First-principles data

Formula  Case  Functional  Remark  Lower principal strain of the electrode to fit the film (positive if tensile) [%]  Higher principal strain of the electrode to fit the film (positive if tensile) [%]
a shorted capacitor of tetragonal (P4mm) PbTiO3 (001) between Pt(001) electrodes  17 cation planes thick, ending in PbO, at -3% biaxial strain, fcc Pt strained to fit the film, abrupt single-domain model  r2SCAN+rVV10  not checked against measurements  -4.4  -4.4
hexagonal wurtzite AlN(0001) slab between the Si-terminated (111) surfaces of two NiSi2 electrodes shorted together  CaF₂-structure NiSi2 strained onto a film of 8 cation planes, atomically abrupt contacts, single-domain state  r2SCAN+rVV10  not checked against measurements  -5.8  -5.8